Calculated properties

* WGeSi (space group Cmcm): LDA density of states within about 0.2 eV of the Fermi level 0.156 states/eV per atom
* SiO2 (space group Ima2), neutral O vacancy (site 3 of 3), calculated in a cell of 48 atoms: PBEsol mean outward shift of the defect site's first shell of neighbours -0.354 Å, largest shift of a host atom 0.390 Å
* α-Ti (space group P63/mmc), neutral H interstitial, 36-atom cell: PBEsol density of states within about 0.4 eV of the Fermi level 1.197 states/eV per atom
* MgCuAl2(010) surface (space group Cmcm), 13.8 Å thick film: r²SCAN (remark: doubtful) density of states within about 0.2 eV of the Fermi level 0.344 states/eV per atom
* CuAu-ordered Al0.5Ga0.5N (space group P-4m2): HSE06@PBE calculated band gap 3.93 eV
* Hf4CN (space group Cmmm): PBEsol (remark: doubtful: it includes the strain energy of another functional's geometry) formation energy -1.00 eV/atom
* WMoGe2Si2 (space group Amm2): PET-OMat-S (machine-learned potential) bulk modulus 181 GPa
* RuNiCu(110) surface (space group I4mm), 9.1 Å thick film: MACE-MPA-0 (machine-learned potential) surface energy 2.06 J/m2
* ordered Si0.5Ge0.5O2 (space group C222_1): HSE06@PBE calculated band gap 6.32 eV
* 1:2 ordered perovskite Ba3MgNb2O9, neutral O vacancy (next to 2 Nb), 30 atoms per supercell, pure elements as reference: PBEsol formation energy 6.24 eV
* HgS (space group P63mc), Ga substituting for Hg (site 2 of 3), 1 in 18: PBE lattice constant a 4.235 Å, lattice constant c 20.67 Å, mean distance from the doped site to its 4 nearest neighbours 2.357 Å, change in volume per atom -0.588 %
* Zr2TiSi3O12 (space group P2): PBEsol0 calculated band gap 6.61 eV
* eta-AuSn4 (space group Ccce), (001) surface, 12.9 Å film: LDA density of states within about 0.2 eV of the Fermi level 0.492 states/eV per atom
* In5Ga3N8 (space group P-4): PBE+D3(BJ) (remark: doubtful: it includes the strain energy of another functional's geometry) formation energy -0.14 eV/atom
* Ir4NiPd3Ge3Si5 (space group Pm): PBEsol volume 14.5 Å³/atom
* PbSO3 (space group P21/m), (010) surface, 10.6 Å film: HSE06@PBE calculated band gap 4.24 eV
* GaAlO3(0001) surface (space group R-3), 8.9 Å thick film: PBE mean distance to the nearest neighbour 1.874 Å, distance between the film's outermost nuclei 6.965 Å, shortest distance between two atoms 1.794 Å
* BaSr2O3 (space group P-3m1): PBEsol formation energy -2.69 eV/atom
* ordered Zr0.5Ti0.5O2 (space group Pmc2_1), P at the O position (next to 2 Zr), with 6.25% phosphorus: PBEsol net spin moment of the cell 1 μB, largest spin moment on one atom 0.434 μB
* ordered GaP0.8As0.2 (space group I-4): PBE volume 21.4 Å³/atom
* ZnTe (space group I-4m2), neutral Te-on-Zn antisite, 32-atom supercell at -1% equibiaxial strain parallel to (001), Te-rich growth conditions: PBE formation energy 1.71 eV
* Na2NiO2 (space group P-3m1), neutral O vacancy, 35-atom cell, from the pure elements: PBEsol formation energy 2.27 eV
* NbMn(10-10) surface (space group R-3m), 3.5 Å thick film: PBE (remark: doubtful) surface energy 2.02 J/m2
* PdNiSi2(100) surface (space group Pmn2_1), 11.9 Å thick film: LDA work function 4.92 eV
* B4 MgO(10-10) surface, 8.6 Å thick film: PBEsol ionization potential 5.50 eV [experiment: MgO (Fm-3m): ionisation energy = 6.7 eV (MIES)]
* Cd2ZnS2Se(100) surface (space group I-4m2), 4.1 Å thick film: LDA ionization potential 5.83 eV
* Nb6CdIn (space group Pm-3): vdW-DF-C09 density of states within about 0.4 eV of the Fermi level 1.344 states/eV per atom, highest zone-centre vibration of the computed cell 213.2 cm⁻¹
* WCoCuAl(110) surface (space group P4mm), 5.9 Å thick film: LDA (remark: doubtful: it includes the strain energy of another functional's geometry) surface energy 2.87 J/m2
* Lu2ScTaO7 (space group Ama2): MACE-MPA-0 (machine-learned potential) volume 12.5 Å³/atom
* ordered HgS0.8Te0.2 (space group I-4m2): r²SCAN lattice constant a 4.314 Å, lattice constant c 29.98 Å
* TiSi2-type TiGe2(001) surface, 6.6 Å thick film: PBE surface energy 1.54 J/m2
* BaSrTi2O6 (space group Amm2): PBE lattice constant a 3.957 Å, lattice constant b 7.919 Å, lattice constant c 8.254 Å